Ir (space group Fm-3m), Ti-O complex (substitutional Ti and off-center substitutional O on two Ir sites), separated by 1.87 Å, their lattice sites by 2.72 Å, 2 host atoms adjacent to both, 2 Ir around O, 108-site supercell by r2SCAN meta-GGA -> d_min(O-Ir) 2.02 Å, offset Δr(O) from the lattice site 1.15 Å
corundum (Al2O3), interstitial C (C_i), spin state with total moment 0 μB for defect charge +4 and 1 μB for defect charge +3, metastable form of the defect at charge +3 by r2SCAN meta-GGA (remark: the same atoms are lower as another defect; an unsure charge correction; such values missed their lab check) -> E_rel (q = +4, from the q = +3 geometry) 1.79 eV
perovskite SrTiO3 with 2 La for Sr and 2 Sc for Ti in 8 formula units, one quasi-random cell, stress-free by HSE06 on r2SCAN+rVV10 geometries (remark: not checked against measurements) -> energy measured from the phase-separated perovskites 0.75 SrTiO3 + 0.25 LaScO3 58.4 meV per formula unit
HfO2/SiO2/Si(110), Si dangling bond (backed by three Si, a centre of the Pb family) near the interface, 0.9 Å into the Si from interface 1, the upper (110) face of Si against SiO2, total charge 0, reaction: Si• + H2 → Si-H + H by LC-ωPBE (remark: one path at one site in one model; the released atom ends up bonded, not free; the same calculation in HSE06 missed its lab check) -> ΔE_IS vs. DB⁰ + H2(g) 0.45 eV, saddle-point energy relative to the neutral dangling bond and H2 at infinite separation 1.74 eV, final-state energy relative to the isolated neutral dangling bond and gas-phase H2 0.88 eV, total-energy change from separated reactants to separated products 1.40 eV